{"formula": "LaCu2Ge2", "sg": "I4/mmm", "case": "(1 0 0)-oriented surface, slab thickness = 4.2 Å", "xc": "GGA-PBE", "work function φ [eV]": 3.84}
{"formula": "CdZn3O4", "sg": "Pm", "xc": "GGA-PBE", "electron effective mass m* [m_0]": 0.09}
{"formula": "SiC", "sg": "Cm", "case": "(0 1 0)-oriented surface, slab thickness = 5.6 Å", "xc": "GGA-PBE", "surface energy σ [J/m²]": 1.37, "expt.": "SiC (phase not stated): mean surface energy = 2.8 J/m² (ceramic)"}
{"formula": "BaTaO3", "sg": "Pm-3m", "xc": "GGA-PBEsol", "volume per atom [Å^3/atom]": 13.6}
{"formula": "scheelite-type KO4I", "case": "(0 0 1)-oriented surface, slab thickness = 13.0 Å", "xc": "GGA-PBE", "E_vac − E_CBM [eV]": 5.41}
{"formula": "Al3N2As", "sg": "Cm", "xc": "GGA-PBE", "volume per atom [Å^3/atom]": 13.7}
{"formula": "Ti4CrFe2Ni", "sg": "R3m", "case": "(11-20) surface, 4.2 Å film", "xc": "GGA-PBE", "remark": "doubtful", "surface energy σ [J/m²]": 2.21}
{"formula": "Cu3TaS2Te2", "sg": "Cmm2", "xc": "LDA", "harmonic mean of the directional hole effective masses [m_0]": 0.392}